Formula, Space group, System, Method, Result
La3CoSn, Pm-3m, -, OFR2, N(E) within ~0.2 eV of E_F 0.715 states/eV per atom
Ag2CuZn, P4mm, -, OFR2, N(E) within ~0.2 eV of E_F 0.274 states/eV per atom; mean carrier speed at the Fermi energy 11.17 10⁵ m/s
L12 titanium trialuminide, -, -, DFT-LDA, N(E) within ~0.2 eV of E_F 0.582 states/eV per atom; mean carrier speed at the Fermi energy 5.132 10⁵ m/s
Y2Fe4Si3Ge, Amm2, -1.2% biaxial strain in the (001) plane, GGA-PBEsol, N(E) within ~0.2 eV of E_F 1.003 states/eV per atom; elastic strain energy 3.333 meV atom⁻¹; mean biaxial stress (tension positive) -2.841 GPa
Ba2CoAuN, P4/mmm, -, HSE06 hybrid DFT, N(E) within ~0.2 eV of E_F 0.385 states/eV per atom; G_H 31.30 GPa; E_VRH 80.83 GPa; C11 106.3 GPa; C12 30.20 GPa; C13 23.87 GPa
Sc2SiGe, Amm2, "[010], [001] shear strain component = +3.38%", OFR2, N(E) within ~0.2 eV of E_F 0.499 states/eV per atom; mean carrier speed at the Fermi energy 4.437 10⁵ m/s; elastic strain energy 4.083 meV atom⁻¹; stress in shear 2.091 GPa
HfRh2Cu, P4/mmm, -, r2SCAN+SOC, N(E) within ~0.2 eV of E_F 0.838 states/eV per atom; mean carrier speed at the Fermi energy 2.974 10⁵ m/s
Al3N2Sb, P3m1, at the lattice parameters of Al3N2As, HSE06 hybrid DFT, N(E) within ~0.2 eV of E_F 0.267 states/eV per atom